Computed values

| Compound | Symmetry | Method | Formation energy [eV per atom] |
|---|---|---|---|
| C16H16N2O | P-1 | r2SCAN+rVV10 | -0.04 |
| C12H26N6O8 | P-1, no. 2 | r2SCAN+rVV10 | -0.54 |
| Mg3Au4Ga7 | C2/m, no. 12 | r2SCAN | -0.25 |
| GdAl3C3 | P63/mmc, no. 194 | r2SCAN | -0.38 |
| SmCuSn | P63/mmc, no. 194 | r2SCAN | -0.65 |
| Sc5Ni4Ag | P4/mmm | r2SCAN | -0.42 |
| D024 DyAl3 | - | r2SCAN | -0.47 |
| FePt6In | P4/mmm, no. 123 | r2SCAN | -0.37 |
| SrMg2Cu | Cmcm | r2SCAN | -0.09 |
| AgZn7Al12 | R-3 | r2SCAN | 0.11 |
| Mg3Pt12Si | P4/mmm, no. 123 | r2SCAN | -0.56 |
| Mg6Ir2Cu | P-3m1 | r2SCAN | -0.26 |
| ScHf2Ni4Si4 | Immm, no. 71 | r2SCAN | -0.88 |
| Sr2Si2O5(OH)2·H2O | Fdd2, no. 43 | r2SCAN | -2.44 |
| Bi2ZnMnO6 | P4mm, no. 99 | r2SCAN+U | -1.51 |
| Na2CaPbCl6 | R3, no. 146 | r2SCAN+rVV10 | -2.11 |
| Cs5Sb2I2 | Cmce, no. 64 | r2SCAN+rVV10 | -1.12 |
| Rb(UO2)2(C2O4)2(OH)·2H2O | P21/m, no. 11 | r2SCAN+U | -1.86 |
| BaNiF6 | R-3m, no. 166 | r2SCAN+U | -2.66 |
| Co5NiPt6 | Immm | r2SCAN | -0.14 |
| Sc2PtAu | Fm-3m, no. 225 | r2SCAN | -1.07 |
| RbInAl2I8 | P-3 | r2SCAN+rVV10 | -0.89 |
| NiPt2Cu4 | P1, no. 1 | r2SCAN | -0.07 |
| Cs3Pm2SmTe6 | C2/m, no. 12 | r2SCAN+rVV10 | -1.68 |